Calculated properties

compound; symmetry; case; functional; result
Al5InN6; P3m1; -; DFT-PBEsol; "a-axis length 3.174 Å; unit cell dimension c 15.46 Å"
Zn5HgS3Se3; P3m1; antimony incorporated on the sulfur sublattice (next to 3 Hg and 1 Zn), 1-in-9 replacement; DFT-PBE; "a-axis length 4.016 Å; unit cell dimension c 20.08 Å; average of the 4 shortest interatomic distances from the doping site 2.675 Å; lattice volume change on a per-atom basis 1.794 %"